HSE06+D3 run on PtHgCl6 [No. 12] finished: average volume per atom = 25.6 Å³/atom
DFT (r2SCAN) run on ZnCd2Mg3Se6 [No. 115] finished: calculated E_g^dir = 2.138 eV
MACE-MPA-0 (machine-learned potential) run on ZrVNb2N4 [Pmm2] finished: E_f = -1.16 eV atom⁻¹
DFT (r2SCAN) run on Lu2S3 [C2/c] finished: ⟨d⟩ from the Lu site to its 6 NNs = 2.676 Å
DFT-PBEsol run on HfNbMo2 [P4/mmm] finished: average volume per atom = 17.0 Å³/atom
SCAN run on HgCa2NSb [No. 123] finished: mean density of states in a window of roughly ±0.2 eV centred on E_F = 0.274 states/eV per atom
MACE-MPA-0 (machine-learned potential) run on IrAgS2 [No. 166] finished: G_H = 20.76 GPa, Young's modulus (Voigt–Reuss–Hill average) = 57.42 GPa, single-crystal elastic constant C11 = 123.8 GPa, single-crystal elastic constant C12 = 54.47 GPa, single-crystal elastic constant C13 = 53.15 GPa, single-crystal elastic constant C33 = 175.3 GPa
DFT (r2SCAN) run on Cu3AsTe4 [I-42m], -1% uniaxial strain along [100] finished: c lattice constant = 11.89 Å, theoretical density = 6.092 g/cm3, average nearest-neighbour interatomic distance = 2.559 Å, smallest first-neighbour distance of copper = 2.536 Å, d_max from Cu to its first coordination shell = 2.559 Å, average Poisson strain = 0.381 %
r2SCAN+rVV10 run on ZnZr3C [No. 221] finished: E_f = -0.52 eV atom⁻¹
mBEEF run on Al5AgTi [No. 123] finished: average volume per atom = 16.7 Å³/atom
BLYP+U+D3(BJ) run on CuAg2C3N3S3 [Cm] finished: direction-averaged optical dielectric constant = 3.757, orientationally averaged refractive index in the long-wavelength limit = 1.938
DFT (r2SCAN) run on Zn2TeSe [No. 8], (001) plane strained biaxially by +0.8% finished: E_strain = 0.337 meV/atom, average of the two in-plane principal stresses (tension taken as positive) = 0.263 GPa